When GeSiSb2As2 (space group Pbam) is calculated with r2SCAN, the density is 4.92 g/cm³, the energy above competing phases is 25 meV/atom and the cohesive energy is 3.27 eV/atom.
We ran r2SCAN on B2 TcTi and found that its density is 8.20 g/cm³, its energy above competing phases is -48 meV/atom, its cohesive energy is 6.00 eV/atom and its states at Fermi level is 0.79 per eV per atom.
We ran r2SCAN on Ni16Ge14BAs (space group Pm) and found that its density is 8.11 g/cm³, its energy above competing phases is 42 meV/atom, its cohesive energy is 4.53 eV/atom and its states at Fermi level is 0.31 per eV per atom.
We ran r2SCAN on AlGa₂Zr (space group P3̄m1, #164) and found that its density is 6.28 g/cm³, its energy above competing phases is 73 meV/atom, its cohesive energy is 4.22 eV/atom and its states at Fermi level is 0.41 per eV per atom.
We ran r2SCAN on SnRa₈O₆ (space group I4/mmm, #139) and found that its density is 7.86 g/cm³, its energy above competing phases is 38 meV/atom and its cohesive energy is 4.25 eV/atom.
When V₁₂PtMg₅O₃₆ (space group P1̄, #2) is calculated with r2SCAN, the density is 4.03 g/cm³, the energy above competing phases is 22 meV/atom and the cohesive energy is 5.74 eV/atom.
When La5Ge3 (space group P63/mcm) is calculated with r2SCAN, the density is 6.17 g/cm³, the energy above competing phases is 45 meV/atom, the cohesive energy is 4.72 eV/atom and the states at Fermi level is 0.68 per eV per atom.
When Hf₄AsN₄Te (space group P3̄m1, #164) is calculated with r2SCAN, the density is 10.25 g/cm³, the cohesive energy is 6.57 eV/atom and the states at Fermi level is 0.13 per eV per atom.
When SiSe₂ (space group Fdd2, #43) is calculated with r2SCAN+D4, the density is 3.71 g/cm³ and the energy above competing phases is 15 meV/atom. In experiments on SiSe2 (phase not stated), the density is 3.665 g/cm³.
When Ni8GeSi7 (space group P-1) is calculated with r2SCAN, the density is 6.35 g/cm³, the energy above competing phases is 12 meV/atom, the cohesive energy is 5.06 eV/atom and the states at Fermi level is 0.26 per eV per atom.
We ran r2SCAN on Al₂HgMg₄Se₈ (space group P2, #3) and found that its density is 4.15 g/cm³, its energy above competing phases is 29 meV/atom and its cohesive energy is 3.46 eV/atom.
We ran r2SCAN on Mg₂Tl₂S₃ (space group R3̄m, #166) and found that its density is 5.57 g/cm³, its energy above competing phases is 28 meV/atom and its cohesive energy is 3.47 eV/atom.
We ran r2SCAN+rVV10 on GaS (space group P4₂/m, #84) and found that its density is 2.50 g/cm³, its energy above competing phases is 45 meV/atom and its cohesive energy is 3.78 eV/atom. When GaS (P63/mmc) is measured, the density is 3.86 g/cm³ (298 K).
We ran r2SCAN on KTi2N3 (space group Cmc21) and found that its density is 3.35 g/cm³ and its cohesive energy is 5.50 eV/atom.
We ran r2SCAN+rVV10 on Mg₆GeTe₈ (space group P4̄2m, #111) and found that its density is 4.07 g/cm³ and its cohesive energy is 3.13 eV/atom.
When Bi₂GeTe₄ (space group R3̄m, #166) is calculated with r2SCAN+rVV10, the density is 7.31 g/cm³, the energy above competing phases is 22 meV/atom and the cohesive energy is 2.93 eV/atom. When it is measured, the density is 7.54 g/cm³ (hexagonal).
When Mo₆NbS₈ (space group P1̄, #2) is calculated with r2SCAN, the density is 5.48 g/cm³, the energy above competing phases is 44 meV/atom, the cohesive energy is 5.07 eV/atom and the states at Fermi level is 0.30 per eV per atom.
When TeS (space group P3₁21, #152) is calculated with r2SCAN+rVV10, the density is 4.63 g/cm³, the energy above competing phases is 47 meV/atom and the cohesive energy is 2.74 eV/atom.
When Ta₄LiB₅ (space group Cmcm, #63) is calculated with r2SCAN, the density is 11.76 g/cm³, the energy above competing phases is 192 meV/atom, the cohesive energy is 7.01 eV/atom and the states at Fermi level is 0.34 per eV per atom.
When CdLaB₅O₁₀ (space group P2₁/c, #14) is calculated with r2SCAN, the density is 4.62 g/cm³, the energy above competing phases is -15 meV/atom and the cohesive energy is 6.49 eV/atom.
We ran r2SCAN+rVV10 on SrTl₂Sb₄O₁₂ (space group R3̄, #148) and found that its density is 6.48 g/cm³ and its cohesive energy is 4.50 eV/atom.
When InP₃N₆ (space group I4̄2d, #122) is calculated with r2SCAN, the density is 4.14 g/cm³ and the cohesive energy is 4.58 eV/atom.
We ran PBEsol on GaTl₂Hf₃B₃ (space group P321, #150) and found that its density is 12.14 g/cm³, its energy above competing phases is 126 meV/atom and its states at Fermi level is 0.44 per eV per atom.
When KGaSe2 (space group C2/c) is calculated with r2SCAN, the density is 3.87 g/cm³, the energy above competing phases is -92 meV/atom and the cohesive energy is 3.33 eV/atom.